Computed values

Crystal & Symmetry & Case & Functional & Remark & Result \\
\hline
AgCuHgSiTe$_4$ & I$\bar{4}$ & - & PBEsol & - & softest optical mode frequency at q = 0 (negative if unstable) 28.11 cm⁻¹ \\
Cu$_2$HgSiSe$_2$S$_2$ & Fmm2 & - & HSE06 & - & E$_f$ -0.5 eV per atom \\
AsSeCl & C2/m & at 1 gigapascals & DD-PBE0 & - & calculated direct band gap 1.896 eV \\
HfPt$_2$Au & I4/mmm & under biaxial strain of -1% in the (001) plane & HSE06 & - & density of states N(E) averaged over approximately E$_F$ ± 0.2 eV 0.243 states/eV per atom; average Fermi velocity 8.163 10⁵ m/s; energy relative to the unstrained structure 2.880 meV per atom; average in-plane stress (tensile positive) -3.095 GPa \\
Mg2Sc2MoWO8 & C2/m & at 15 GPa & HSE06 & not the ground state & calculated direct band gap 1.485 eV; maximum local spin moment 1.520 Bohr magnetons \\
Ga2SiS & I-42d & - & PBEsol & - & calculated energy gap 1.3 eV \\
half-Heusler TaIrGe & - & under biaxial strain of +2% in the (110) plane, other dimensions fixed & rSCAN & - & calculated direct band gap 1.805 eV \\
SnTiGe2Te2 & No. 99 & uniaxial strain ∥ [001]: +2.4% & PBEsol & - & density of states N(E) averaged over approximately E$_F$ ± 0.2 eV 0.449 states/eV per atom; energy relative to the unstrained structure 2.573 meV per atom; uniaxial stress (tension positive) 1.459 GPa \\
InY$_2$Ag & P4/mmm & - & vdW-DF3-opt1 & - & Debye temperature from elastic constants 244.9 K \\
Ba$_2$Sc$_2$O$_5$ & P4/mmm & at 9 gigapascals & HSE06 & - & volume 15 Å3/atom \\
MnCoPtAl & F$\bar{4}$3m & - & HSE06 & - & total magnetic moment per atom 1.3 Bohr magnetons per atom \\
MnRu3Sn8 & P422 & - & r2SCAN & - & E$_f$ -0.1 eV per atom \\
TiCrIr6 & P4/mmm & - & LDA & - & density of states N(E) averaged over approximately E$_F$ ± 0.4 eV 0.784 states/eV per atom; spin polarization near E$_F$ 14.51 %; maximum local spin moment 0.537 Bohr magnetons \\
ordered Sn$_{0.5}$Ge$_{0.5}$S$_{0.5}$Te$_{0.5}$ & Pm & under biaxial strain of +0.5% in the (100) plane & rev-vdW-DF2 & - & calculated energy gap 0.0 eV \\
Ti$_4$IrAg & P4/mmm & at 8 gigapascals & PBEsol & - & softest optical mode frequency at q = 0 (negative if unstable) 94.60 cm⁻¹ \\
CaPdLiZn & R3m & - & PET-MAD-S 1.6 (machine-learned potential) & without LO-TO splitting & highest optical phonon frequency at Γ 357 cm⁻¹ \\